Simulation summary

Task: estimate the r²SCAN+rVV10 and r²SCAN result for ZnBa$_{2}$AsN [P2$_{1}$/m].
Answer: position of the strongest Raman peak 553 cm-1, area % of the strongest Raman peak 24, absolute Raman efficiency of the dominant peak 1200 ×10⁻⁹ per cm per sr, Raman efficiency summed over all modes 5100 ×10⁻⁹ per cm per sr and isotropic average of the electronic dielectric tensor 8.24

Q: What does r²SCAN+rVV10 and r²SCAN give for SnAlInF$_{6}$ [Cm]?
A: The position of the strongest Raman peak is 65 cm-1, the area % of the strongest Raman peak is 27, the absolute Raman efficiency of the dominant peak is 82 ×10⁻⁹ per cm per sr, the Raman efficiency summed over all modes is 300 ×10⁻⁹ per cm per sr and the isotropic average of the electronic dielectric tensor is 3.08.